HSE06 gives the (101) surface of tetragonal Ag2InGaTe4 (silver indium gallium telluride) (I-4) (Ag termination above Te, from the bulk band edges) an E_vac − E_CBM of 4.23 eV.
HSE06 predicts that the (001) surface of monoclinic Sr3Ta2O8 (strontium tantalum oxide) (C2/c) (half a layer of Sr termination above O, from the bulk band edges) has an E_vac − E_CBM of 0.65 eV.